DFT results

1. amorphous InGaZnO4 of low density (4.75 g/cm³), O atom (bonded to 1 Ga and 3 Zn at 1.84 to 2.16 Å), defect-free, quenched sample 1: r2SCAN (remark: such values missed their lab check; a learned potential made the glass) quadrupole coupling C_Q of ¹⁷O 3.24 MHz, field-gradient asymmetry η 0.47
2. YRu3B2 (space group P6/mmm), r2SCAN structure: PBEsol + Boltzmann transport with a constant mean free path (remark: the same calculation in r2SCAN missed its lab check) ordinary weak-field Hall coefficient at 295 K (negative if electron-like) (field along a) 0.470 ×10⁻¹⁰ m³/C, ordinary weak-field Hall coefficient at 295 K (negative if electron-like) (field along c) -0.014 ×10⁻¹⁰ m³/C, ordinary weak-field Hall coefficient at 295 K (negative if electron-like) (averaged over directions) 0.309 ×10⁻¹⁰ m³/C
3. Cr3Si-type AlNb$_3$: PBEsol (remark: not checked against measurements; the lattice has imaginary phonons at 295 K in one or more functionals) Fermi surface area summed over both spins 40.1 Å⁻², mean Fermi velocity 3.02 ×10⁵ m/s, density of states at the Fermi level 1.64 states/(eV atom)
4. a-In-Zn-O (In:Zn = 1:1) containing an H_i defect: HSE06 (remark: a learned potential made the glass; not checked against measurements; the RPA puts such levels lower in energy; some of its traps are shallow in r2SCAN, and may ionise in a larger cell) standard deviation over samples of the transition level (+1/-1, between each charge's most stable site) 0.23 eV
5. methylated amorphous SiO2 (a model of SiOCH), with 2.8 Si-CH3 and 1.4 OH per nm², chlorotrimethylsilane adsorbed, 1.45 nm² cell: optB88-vdW//r2SCAN+rVV10 (remark: not checked against measurements; one patch of a glass that a learned potential made; the slab may have a lower form) molecular adsorption energy (negative if bound) -0.79 eV
6. gaseous C2F3Br, name: bromotrifluoroethylene: ωB97X-D3(BJ) zero-point energy 0.541 eV, lowest harmonic wavenumber 159 cm-1, highest harmonic wavenumber 1873 cm-1
7. gaseous ZnH(NiPr2), name: (diisopropylamido)hydridozinc: ωB97M-V//ωB97X-D3(BJ) (remark: not checked against measurements) vertical ionization energy 7.44 eV, adiabatic ionization energy 7.21 eV
8. MoSi2 (space group I4/mmm), free-standing 0.77 nm diameter [001] nanowire, 27 atoms per repeat, as Mo9Si18, 300 K, current along the wire: r2SCAN (remark: not checked against measurements) ballistic conductance 5.95 G₀, ballistic conductance per cross-sectional area 0.998 ×10¹⁵ S/m², ratio to the bulk's ballistic conductance per area 8.33, ratio to the bulk's conductivity (at the same constant relaxation time) 6.33